Calculated properties

compound; space group; system; method; remark; result
Re2Mo2S5TeSe2; No. 6; +1.5% axial strain along [100] at fixed cross-section; rVV10; -; "density of states within about 0.4 eV of the Fermi energy 0.470 states/eV per atom; energy relative to the unstrained structure 1.804 meV atom⁻¹; applied uniaxial stress (σ > 0 for tension) 1.776 GPa"
VTeS; No. 10; alternating spin-up and spin-down (010) planes; rVV10; -; "density of states within about 0.4 eV of the Fermi energy 0.690 states/eV per atom; spin polarization near the Fermi level 14.21 %; largest atomic spin magnetic moment 1.058 μB; ΔE with respect to the FM-initialized state 0.00 meV per V atom"
MoW2NbS8; No. 156; [1-100] axis strained uniaxially by -1.2%; GFN1-xTB (tight binding); doubtful: it relaxed to a cell whose proportions differ from the given one's by over 8%; "density of states within about 0.4 eV of the Fermi energy 0.265 states/eV per atom; energy relative to the unstrained structure 1.163 meV atom⁻¹; applied uniaxial stress (σ > 0 for tension) -1.942 GPa"
Fe14MnSi; No. 65; -; r2SCAN; -; "density of states within about 0.4 eV of the Fermi energy 0.686 states/eV per atom; spin polarization near the Fermi level -6.43 %; largest atomic spin magnetic moment 2.537 μB"
Zn3Hg2SnS6; No. 5; -; PBEsol; -; density of states within about 0.4 eV of the Fermi energy 0.140 states/eV per atom
Ru2InYO7; No. 74; -; r2SCAN-L; not the ground state; "density of states within about 0.4 eV of the Fermi energy 0.516 states/eV per atom; spin polarization near the Fermi level -20.54 %; largest atomic spin magnetic moment 1.537 μB"
In2Bi2Sb2Te9; No. 12; -; SCAN+rVV10; -; density of states within about 0.4 eV of the Fermi energy 0.168 states/eV per atom
Ga2Al6P6BiSb; No. 8; under an applied pressure of 1 GPa; TM; doubtful: the average over energy may be far from the value at the Fermi level itself, and can even change the other way; density of states within about 0.4 eV of the Fermi energy 0.103 states/eV per atom